Crystal	Symmetry	Functional	Directionally averaged hole effective mass (harmonic mean) [mₑ]
CdGe<sub>3</sub>Se<sub>2</sub>Te<sub>2</sub>	R3m, rhombohedral	DFT-r2SCAN	0.260